Calculated properties

Formula & Symmetry & System & Theory & Result \\
\hline
CsScMnI$_{6}$ & P312, #149 & +3% biaxial strain in the (0001) plane, other dimensions held & DFT-LDA & total magnetic moment per atom 0.56 Bohr magnetons per atom \\
HAlS2 & Pmn21 & - & r2SCAN+D3(BJ) & theoretical energy band gap 2.20 eV \\
ordered Hf$_{0.5}$Ti$_{0.5}$O$_{2}$ & P-42$_{1}$m, #113 & +1% biaxial strain in the (001) plane, other dimensions held & DFT (PBEsol) & directional harmonic mean hole mass ⟨1/m$_{h}$*⟩⁻¹ 2.607 m₀; energy relative to the unstrained structure 3.004 meV per atom; average in-plane normal stress (+ tensile, − compressive) 4.478 GPa \\
ordered Ba$_{0.5}$Ca$_{0.5}$Al$_{2}$O$_{4}$ & Pm, #6 & -0.75% biaxial strain in the (100) plane & DFT (r2SCAN) & strong optical absorption onset E$_{onset}$ at 10 μm⁻¹ 5.825 eV; reflectance at 589 nm 8.409 %; n at 589 nm 1.817; extinction coefficient k at 589 nm 0.000; n at 193 nm 2.131; extinction coefficient k at 193 nm 0.267 \\
Ti$_{2}$PtNiCu$_{2}$Al$_{2}$ & P-4m2, #115 & - & DFT (PBEsol) & single-crystal elastic constant C33 202.6 GPa; single-crystal elastic constant C44 105.5 GPa; ν$_{H}$ 0.354; polycrystalline longitudinal sound velocity 5.484 km/s; polycrystalline shear wave velocity 2.609 km/s; Debye temperature from elastic wave velocities 367.5 K \\
Ga2In4P5As & P3m1 & - & GFN1-xTB (tight binding) & bulk modulus K 67 GPa \\
MnFe$_{6}$Ge$_{6}$ & P6/mmm, #191 & -1% uniaxial strain along [11-20] & DFT (r2SCAN) & average volume per atom 13.5 Å3/atom \\
InAl5As5Sb & Cm & +0.8% uniaxial strain along [010] & hybrid DFT (HSE06) & average volume per atom 24.8 Å3/atom \\